Q: What does rVV10 give for MgSn2GeO4 in I4mm (remark: doubtful: the cell and its end members may not have kept one structure)?
A: The ΔE_mix vs. I4mm MgSn3O4 and I4mm MgGe3O4 is 10.59 meV per atom.